Cs2NaVI6 [P-3m1, No. 164] / MACE-MPA-0 (machine-learned potential) (remark: without LO-TO splitting) / highest optical phonon frequency at Γ 186 cm-1
Rb2CaPbBr6 [Fm-3m, No. 225] / r2SCAN meta-GGA / V/N 39 Å³ per atom
Fe6In2N [Fm-3m] / v2-sregTM / highest spin moment of any atom 2.041 μ_B
TaNbN2 [P-3m1, No. 164] / MACE-MPA-0 (machine-learned potential) / polycrystalline shear modulus in the Voigt-Reuss-Hill approximation 164.6 GPa / Young's modulus E in the Hill approximation 434.9 GPa / C11 647.1 GPa / C12 308.6 GPa / C13 267.2 GPa / C33 670.3 GPa
IrNi12Ga3 [P4/mmm, No. 123] / MS-PBEl / computed energy gap 0.0 eV
TiPd7 [P-6m2, No. 187] / r2SCAN meta-GGA / C33 317.7 GPa / C44 38.15 GPa / Poisson's ratio (Voigt–Reuss–Hill average) 0.372 / isotropic aggregate V_P 4.850 km/s / shear sound speed (polycrystalline) 2.190 km/s / Debye temperature (elastic) 298.9 K
Nb2CoAl4 [Cm, No. 8] / HSE12s / density of electronic states g(E) within roughly 0.2 eV on either side of the Fermi level 0.232 states/eV per atom / spin polarization near E_F 10.34 % / highest spin moment of any atom 1.982 μ_B
Ag2CdSnSe2Te2 [C2] / DFT-LDA (remark: doubtful: it includes the strain energy of another functional's geometry) / ΔH_f -0.2 eV per atom